Computed values

V_O–N complex near the a-Al2O3/1L-WSe2 interface, in the amorphous Al2O3, 1.7 Å away from interface 1 by r2SCAN+rVV10 (remark: one site in one model; shallow levels aren't counted) -> most stable charge state from VBM to CBM of ML WSe2 -1 e
amorphous oxide with a metal composition of In:Ga:Zn = 1:3:2, O atom (bonded to 1 In, 1 Ga and 2 Zn; 3.84 Å from the defect) at interstitial H (charge -1; as H on metal; nearest metals Zn at 1.8 Å, In at 2.0 Å, Zn at 2.6 Å, Ga at 2.8 Å and Ga at 2.9 Å) by DFT (r2SCAN) (remark: such values missed their lab check; a learned potential made the glass; usually not the lowest form at this charge) -> ¹⁷O C_Q 3.58 MHz, quadrupolar asymmetry parameter ηQ 0.75
ligand-exchange intermediate for Rh(CH3)3F3(g) + Al(CH3)3(g) → Rh(CH3)4F2(g) + Al(CH3)2F(g), doublet, whose only reacting bonds are the old Rh-F and the new Al-F by PBE0-D3(BJ)//ωB97X-D3(BJ) (remark: not checked against measurements; a species has a lower, rearranged form) -> enthalpy minus the summed enthalpies of the isolated reactants, all at 298 K -310.2 kJ/mol
a free-standing (111) film of 6 cation layers cut from polar orthorhombic (Pca21) HfO2, polar axis c, with 1 × (OH⁻ added on the positive face and H⁺ added on the negative face), doped with 2 Al for Hf and 1 O vacancy per 45 Å² cell, dopants in the outermost cation layer at the polarization's negative face by r2SCAN on r2SCAN+rVV10 geometries (remark: the same calculation in r2SCAN+rVV10 missed its lab check; includes a lasting rearrangement of the host; the doped film is only metastable with the dopants in the middle) -> energy of segregation from the centre of the film (negative if exothermic) -0.778 eV per Al
a-Hf2Si2O5N2, reaction Si-O + HBr → Si-Br + H-O of one molecule with one Si-O bond, at one 1.6 Å bond picked for a low transition state and for a low product, with the attacked Si bonded to 3 O and 1 N, and the leaving O to 1 Si and 1 Hf at an angle of 137° to the bond by rev-vdW-DF2 on r2SCAN+rVV10 geometries (remark: the same calculation in r2SCAN+rVV10 missed its lab check on reaction energies; a learned potential made the glass; other bonds change too; the search is unsure in glasses with a metal; the attacked bond doesn't fully break) -> ΔrE relative to the infinitely separated molecule and glass, negative if exoergic 0.10 eV
2H-AlN, C-on-Al substitution (CAl), net spin moment: 0 μB for charge +1, 1 μB for charge 0 by DD-r2SCAN (remark: such values missed their lab check) -> energy released on relaxing charge state +1 from the equilibrium geometry of charge state 0 to its own 1.35 eV
orthorhombic (Pca2_1) Hf0.5Zr0.5O2(001) ferroelectric capacitor with W(110) electrodes at zero bias, 8-cation-plane ordered-alloy film, bcc W electrodes strained to the film's in-plane lattice, abrupt monodomain model, P referenced to cubic fluorite, top electrode's interfacial plane replaced by Ti, polarization directed toward the top interface by r2SCAN+rVV10 (remark: not checked against measurements; a band edge is near the Fermi level in r2SCAN+rVV10, so carriers may spill into the film; electrons in the film probably pin an interface's barrier) -> top-interface electron Schottky barrier shift with respect to the unmodified interface -1.77 eV
amorphous In2O3, In atom (bonded to 6 O at 2.10 to 2.44 Å), pristine, quenched model 5 by DFT (r2SCAN) (remark: such values missed their lab check, which had only other elements; a learned potential made the glass) -> quadrupole coupling constant C_Q of ¹¹⁵In 153 MHz, quadrupolar asymmetry parameter ηQ 0.79